## (101) surface of α-cristobalite SiO$_{2}$ at a coverage of 4.9 NH$_{2}$ nm⁻², reaction N-H* + SiMe3(NMe2) → N-SiMe3* + HNMe2 (SiMe3(NMe2) = (dimethylamino)trimethylsilane), supercell area 1.63 nm², p$_{gas}$ = 10 Pa
transition-state theory on r²SCAN+rVV10 results
remark: not checked against measurements; the slab has a lower form; the surface is metastable, as it has a lower form
E$_{A}$ (Arrhenius) for volatile product desorption at 250 °C: 0.31 eV
lg(A/s⁻¹), desorption of the gaseous product, T = 250 °C: 16.0
log10(k$_{des}$/s⁻¹) of the gaseous product at 250 °C: 13.0

## amorphous Si3N4 with 4.3 NH2 and 4.3 NH per nm², reaction C3H7Cl2Si* + H2O → C3H8Cl2OSi + H* at a full inhibitor layer of trichloro(propyl)silane (bound by Si(nPr)Cl3 + H* → SiC3H7Cl2* + HCl; 2.6 per nm²), 1.16 nm² cell, gas at 10 Pa
transition-state theory on optB88-vdW//r²SCAN+rVV10 results
remark: r2SCAN+rVV10 missed its lab check on layers' densities and losses; its edge-sharing tetrahedra may be unusually reactive; one patch of a glass that a learned potential made; the slab has a lower form
E$_{A}$ (Arrhenius) for volatile product desorption at 250 °C: 0.92 eV
log10(k$_{des}$/s⁻¹) of the gaseous product at 250 °C: 9.1

## amorphous HfO$_{2}$ with 6.7 OH/nm², reaction O-H* + Hf(NMe2)4 → O-Hf(NMe2)3* + HNMe2 (Hf(NMe2)4 = tetrakis(dimethylamido)hafnium), supercell area 1.19 nm², p$_{gas}$ = 10 Pa
transition-state theory on rev-vdW-DF2//r²SCAN+rVV10 results
remark: not checked against measurements; one patch of a glass that a learned potential made; with estimated vibrations
E$_{A}$ (Arrhenius) for volatile product desorption at 250 °C: 0.73 eV
log10(k$_{des}$/s⁻¹) of the gaseous product at 250 °C: 12.2

## amorphous TiO$_{2}$ with 4.1 OH/nm², reaction O-H* + MoO2Cl2 → O-MoO2Cl* + HCl, supercell area 1.46 nm², p$_{gas}$ = 10 Pa
transition-state theory on rev-vdW-DF2//r²SCAN+rVV10 results
remark: not checked against measurements; one patch of a glass that a learned potential made
E$_{A}$ (Arrhenius) for volatile product desorption at 250 °C: 0.30 eV
log10(k$_{des}$/s⁻¹) of the gaseous product at 250 °C: 12.3